Formula, Space group, Theory, Calculated E_gap with SO coupling [eV], measured
V2Pd9Te, #123, DFT (r2SCAN), 0.00, -
Na4TlY3O8, #166, hybrid DFT (HSE06), 2.98, -
Ca2NiCu3Sb4, #115, DFT (r2SCAN), 0.00, -
Ti2CrFeIr2Al2, #115, DFT (r2SCAN), 0.00, -
ZrTa5Ru6, #10, DFT (r2SCAN), 0.00, -
HfSnSb, P4/nmm, DFT (r2SCAN), 0.00, -
CaCoAuP, #129, DFT (r2SCAN), 0.00, -
HfZrCCl2, #156, hybrid DFT (HSE06), 0.00, -
RhIn6Bi2, P-62m, r2SCAN+rVV10, 0.00, -
Ni2Pt8Au, #12, DFT (r2SCAN), 0.00, -
Ti2PtC, R-3m, DFT (r2SCAN), 0.00, -
SrPt2Sb2, I4/mmm, hybrid DFT (HSE06), 0.00, "SrPt2Sb2 (phase not stated): band gap = 0 eV (a metal, no gap)"
Zr2Ir2Au, #127, DFT (r2SCAN), 0.00, -
Ba3Pt7In2, R-3m, DFT (r2SCAN), 0.00, -
Ni3Cr2Sb(PO4)6, #146, r2SCAN+U, 0.00, -
Ta2CrCo3, #166, DFT (r2SCAN), 0.00, -
GaSnTe, #166, hybrid DFT (HSE06), 0.00, -
RhIr2Sn4, #12, DFT (r2SCAN), 0.00, -
NbRuRhAu, #47, DFT (r2SCAN), 0.00, -
GdTl, #123, DFT (r2SCAN), 0.00, -
Ca3Ag3SbAs2, #189, hybrid DFT (HSE06), 0.06, -
Rb4Mg3SnCl12, #229, r2SCAN+rVV10, 3.93, -
Zr2Pd9Te, #123, DFT (r2SCAN), 0.00, -
Hf3Ti3Al2, #47, DFT (r2SCAN), 0.00, -